Simulation summary

Hf2W7 (P-3m1) (-3% biaxial strain in the (0001) plane) was studied in PET-OMAD-S (machine-learned potential), where its energy relative to the unstrained cell equals 31.99 meV/atom and its mean in-plane stress, positive in tension equals -10.45 GPa.

Within WC, ordered Ga₀.₂₅Al₀.₇₅As (R3m, No. 160) (-1% biaxial strain in the (0001) plane) is found to have an energy relative to the unstrained cell of 2.312 meV/atom and a mean in-plane stress, positive in tension of -1.622 GPa.

Ca₆Cd₂N (Fm3̄m, No. 225) (+0.5% biaxial strain in the (111) plane) was studied in MACE-MPA-0 (machine-learned potential), where its energy relative to the unstrained cell equals 0.278 meV/atom and its mean in-plane stress, positive in tension equals 0.307 GPa.

BaLa₂MgS₅ (I4/mcm, No. 140) (+2% uniaxial strain along [110], other dimensions held) was studied in PET-OMAD-S (machine-learned potential), where its energy relative to the unstrained cell equals 2.108 meV/atom and its uniaxial stress, positive in tension equals 1.432 GPa.